DFT results

InGa2As2Sb (space group P3m1) | PBEsol | V/N: 27.1 Å^3/atom
LiSi2N3 (space group Cmc21, #36), (110) surface, 9.2-Å-thick slab | WC (remark: doubtful: it includes the strain energy of another functional's geometry) | specific surface energy: 1.80 J/m^2